First-principles data

| formula | space group | case | method | remark | result |
|---|---|---|---|---|---|
| CuCs$_5$Sb$_2$ (10$\bar{1}$0) | R$\bar{3}$m | thickness t = 9.2 Å | DFT (PBEsol) | - | vacuum work function 1.60 eV |
| La$_2$Mg$_2$Sb$_2$N | I4/mmm | - | r2SCAN+SOC | doubtful: it includes the strain energy of another functional's geometry | formation energy -1.17 eV per atom |
| W2Si | Fddd | (010) surface, 8.4 Å film | HISS | - | vacuum work function 4.22 eV |
| ZnCu$_2$IrSc$_4$ (10$\bar{1}$0) | R$\bar{3}$m | thickness t = 5.3 Å | MACE-MPA-0 (machine-learned potential) | - | surface energy 1.35 J/m^2 |
| Al$_2$Ru$_3$CoNb$_4$ | C2 | - | PET-OMat-S (machine-learned potential) | - | formation energy -0.21 eV per atom |
| B4CO4 | - | (110) film, about 12 Å thick (on the ordered crystal's own axes) | DFT (PBEsol) | - | electron affinity (EA) 2.99 eV |
| Ti3C2O | C2/m | (010) surface, 9.1 Å film | BEEF-vdW | doubtful: it includes the strain energy of another functional's geometry | surface energy 2.44 J/m^2 |
| GaRbP (010) | C2/m | thickness t = 5.9 Å | hybrid DFT (HSE06) | - | surface energy 0.36 J/m^2 |
| AlGa$_6$P$_2$As$_5$ | Cm | Se$_{P}$ (next to 1 Al and 3 Ga), sublattice concentration 1/6 | hybrid DFT (HSE06) | - | calculated max. energy gap near E$_F$ 1.655 eV; calculated energy of the lowest unoccupied state relative to the highest occupied state 0.000 eV |
| ScPt3Al2 | P63/mmc | - | DFT (LDA) | - | average DOS within approximately ±0.4 eV of the Fermi level 0.307 states/eV per atom |
| SrN (strontium mononitride) | C2/m | (001) surface, thickness t = 19.9 Å | hybrid DFT (HSE06) | - | calculated E$_g$ 0.00 eV |
| Al$_2$BP$_2$As (100) | I$\bar{4}$m2 | thickness t = 7.3 Å | DFT (r2SCAN) | - | average nearest-neighbor distance ⟨d$_{NN}$⟩ 2.183 Å; film thickness (nucleus to nucleus) 6.010 Å; minimum interatomic distance 1.929 Å |